Within HSE06, near-interface oxygen vacancy in a-La2O3/a-SiO2 (a-La2O3 side, 5.8 Å from interface 2, site with 3 La nearest neighbors) (remark: one site in one model) is found to have a net spin magnetic moment in charge state +2 of 0.00 μB and a shortest distance between La atoms on opposite sides of the vacancy, charge state +2 of 3.75 Å.